Computed values

* α-cristobalite SiO$_{2}$(101) with a single-silanol density of 4.9 nm⁻², band of the bend of OH bonded to Si (mixed with the Si-O stretch of OH bonded to Si; bend of OH bonded to B; the highest in wavenumber of 3 such; 2 modes per cell) at the reacting site before the step B-O-H* + HfCl4 → B-O-HfCl3* + HCl (earlier: BCl3 binds at O-H and loses Cl as HCl, then H2O replaces the grafted group's Cl with OH, releasing HCl (twice)), simulation cell of 1.6 nm²: rev-vdW-DF2 (remark: such values missed their lab check in r2SCAN+rVV10) harmonic wavenumber (intensity-weighted mean) 975 cm-1